YZn2Al2 (I4/mmm); DFT (PBEsol); elastic constant C33 142.9 GPa; elastic constant C44 65.88 GPa; Poisson's ratio (Hill average) 0.242